Computed values

With r2SCAN+rVV10, we obtain for Tl$_{3}$InSe$_{3}$ [P$\bar{1}$, #2] a ΔE$_{f}$ of -0.55 eV/atom.
With r2SCAN+rVV10, we obtain for Al5O6(NO2)(OH)2 [P-1] a ΔE$_{f}$ of -2.49 eV/atom.
In experiments on VO (NaCl type, Fm-3m), the formation enthalpy is -431.79 kJ/mol, or -2.2376 eV/atom (298.15 K, combustion calorimetry). Calculations on VO [R-3] with r2SCAN yield a ΔE$_{f}$ of -2.24 eV/atom.
With r2SCAN, we obtain for W$_{5}$NiIr$_{4}$ [P2$_{1}$/m, #11] a ΔE$_{f}$ of -0.23 eV/atom.
Calculations on Bi2Se2S [Pnma] with HSE06+D3 yield a ΔE$_{f}$ of -0.42 eV/atom.
In the lab, CdSiP2 (I-42d) shows a formation enthalpy of -0.2819 eV/atom. With r2SCAN, we obtain for chalcopyrite cadmium silicon phosphide a ΔE$_{f}$ of -0.29 eV/atom.
With r2SCAN+rVV10, we obtain for Zr$_{2}$S$_{3}$ [R$\bar{3}$m, #166] a ΔE$_{f}$ of -1.76 eV/atom.
Calculations on Ni$_{11}$BeGe$_{4}$ [I4$_{1}$/amd, #141] with r2SCAN yield a ΔE$_{f}$ of -0.25 eV/atom.
Calculations on Ba$_{2}$SrAu$_{2}$Al$_{2}$O$_{5}$ [P1, #1] with r2SCAN yield a ΔE$_{f}$ of -2.55 eV/atom.
With r2SCAN+U, we obtain for Cu$_{13}$Mg$_{6}$Co$_{3}$RhSb$_{3}$O$_{26}$ [R3, #146] a ΔE$_{f}$ of -1.50 eV/atom.
Calculations on Bi$_{2}$Ge$_{4}$Se$_{7}$ [Cm, #8] with r2SCAN+D4 yield a ΔE$_{f}$ of -0.27 eV/atom.
Calculations on BaAcH$_{4}$ [P4/mmm, #123] with r2SCAN yield a ΔE$_{f}$ of -0.64 eV/atom.
Calculations on Pb$_{3}$GeO$_{4}$ [I$\bar{4}$3m, #217] with r2SCAN yield a ΔE$_{f}$ of -1.01 eV/atom.
With r2SCAN, we obtain for Sc$_{2}$InS$_{4}$ [C2/m, #12] a ΔE$_{f}$ of -1.74 eV/atom.
Calculations on Al$_{3}$CrZr$_{24}$N$_{32}$ [P$\bar{3}$m1, #164] with r2SCAN yield a ΔE$_{f}$ of -1.68 eV/atom.
Calculations on Sr4CrTiV2O12 [Cmmm] with r2SCAN+U yield a ΔE$_{f}$ of -3.03 eV/atom.
With r2SCAN, we obtain for Sc$_{4}$MgB$_{4}$ON$_{2}$ [P$\bar{3}$m1, #164] a ΔE$_{f}$ of -1.55 eV/atom.
Calculations on Ba$_{2}$SnSbN [R3m, #160] with rev-vdW-DF2 yield a ΔE$_{f}$ of -0.60 eV/atom.
Calculations on Ni$_{17}$O$_{4}$(AsO$_{6}$)$_{2}$(AsO$_{4}$)$_{4}$ [P2/m, #10] with r2SCAN+U yield a ΔE$_{f}$ of -1.37 eV/atom.
With vdW-DF-cx, we obtain for LuSe$_{2}$ [P2$_{1}$/c, #14] a ΔE$_{f}$ of -1.52 eV/atom.
With r2SCAN, we obtain for BSb$_{3}$N [P321, #150] a ΔE$_{f}$ of -0.52 eV/atom.
With r2SCAN+rVV10, we obtain for AuCu₂AgDy₄Sr₄Te₆Se₆ [Pm, No. 6] a ΔE$_{f}$ of -1.58 eV/atom.
With r2SCAN, we obtain for CdZnAs$_{2}$P$_{2}$ [C222$_{1}$, #20] a ΔE$_{f}$ of -0.18 eV/atom.
With r2SCAN, we obtain for GdYO$_{3}$ [R$\bar{3}$, #148] a ΔE$_{f}$ of -3.75 eV/atom.